compound	space group	system	method	remark	result
Pb2ZrTiO6	I4mm	-0.8% biaxial strain in the (001) plane	PET-MAD-S 1.6 (machine-learned potential)	-	volume 13.5 Å³ per atom
AlBNAs	P$\bar{6}$m2, no. 187	-	RPBE+D3	-	orientationally averaged effective hole mass (harmonic average) 0.162 m_0
ordered Cd$_{0.5}$Hg$_{0.5}$S	P3m1, no. 156	-2% uniaxial deformation along [11$\bar{2}$0]	DFT (PBEsol)	-	lattice constant a 4.158 Å; unit cell dimension c 13.58 Å; density ρ 6.256 g/cc; mean nearest-neighbour distance 2.530 Å; minimum first-shell distance around S 2.523 Å; longest S bond length in the first coordination shell 2.546 Å
Hf2ZrTiO8	C222	+1.6% uniaxial strain along [001]	DFT (PBEsol)	-	ΔE vs. the undeformed cell 1.354 meV atom⁻¹; uniaxial stress (+ tensile, − compressive) 2.123 GPa
Cu$_3$Ag$_2$Pt	P4mm, no. 99	-	DFT (PBE)	-	density of states at the Fermi energy 0.299 states/eV per atom
Mo$_5$W	P2/m, no. 10	-1.5% uniaxial deformation along [100]	DFT (PBEsol)	-	lattice constant a 2.676 Å; cell parameter along the b axis 4.460 Å; unit cell dimension c 7.710 Å; density ρ 11.97 g/cc; mean nearest-neighbour distance 2.676 Å; minimum first-shell distance around Mo 2.676 Å
WCr$_3$Sb$_4$	P2/m, no. 10	-	DFT (PBEsol)	-	net spin moment 1.01 Bohr magnetons per atom
ordered Cs$_{0.5}$K$_{0.5}$SnCl$_3$	P4/mmm, no. 123	-	r2SCAN meta-GGA	doubtful: it includes the strain energy of another functional's geometry	formation energy from the elements -1.57 eV/atom
NiRu$_3$	Pmmm, no. 47	at 7.5 GPa	DFT (PBEsol)	-	calculated electronic band gap 0.00 eV
ordered In$_{0.5}$Al$_{0.5}$Bi	R3m, no. 160	+0.8% biaxial strain parallel to (0001)	DFT (PBEsol)	-	calculated electronic band gap 0.00 eV
sodium plumbite	C2/c, no. 15	at the lattice parameters of Ag$_2$PbO$_2$	DFT (PBE)	doubtful	orientationally averaged effective hole mass (harmonic average) 1.723 m_0
Pb$_3$SeTe$_2$	P$\bar{3}$m1, no. 164	at 3 GPa	DFT (PBE)	-	lattice constant a 4.462 Å; unit cell dimension c 10.92 Å; density ρ 8.427 g/cc; mean nearest-neighbour distance 3.133 Å; minimum first-shell distance around Pb 3.067 Å; longest Pb bond length in the first coordination shell 3.202 Å
ordered Sn$_{0.25}$Ge$_{0.75}$S	Cmmm, no. 65	-	PET-OMAD-S (machine-learned potential)	-	formation energy from the elements -0.31 eV/atom
Ge2Sn2STe3	Pmmm	-	DFT (PBEsol)	-	lattice constant a 4.196 Å; cell parameter along the b axis 6.032 Å; unit cell dimension c 8.392 Å; density ρ 6.236 g/cc; mean nearest-neighbour distance 2.923 Å
Ta$_2$LaCs$_2$O$_8$	P4/mmm, no. 123	+1.6% uniaxial deformation along [100]	DFT (PBE)	-	volume 18.4 Å³ per atom
hcp Li	P63/mmc	+3.6% biaxial strain in the (11-20) plane, other dimensions held	MEAM (force field)	without LO-TO splitting	ω$_{max}$(Γ) 225 cm-1